Within harmonic transition-state theory on r2SCAN+rVV10//rev-vdW-DF2, the elementary step H₂O* → OH* + H* on EtCp-covered Mo(110) (2.3 EtCp nm⁻²) (1.75 nm² cell) (remark: the same calculation in rev-vdW-DF2 missed its lab check on clean surfaces' barriers) is found to have a log10 k_fwd (s⁻¹) at 200 °C of 12.2, a log10 k_fwd (s⁻¹) at 300 °C of 12.4, a log10 k_fwd (s⁻¹) at 400 °C of 12.5 and a 300 °C reverse rate constant per site at unit coverages, log10(k/s⁻¹) of -2.9.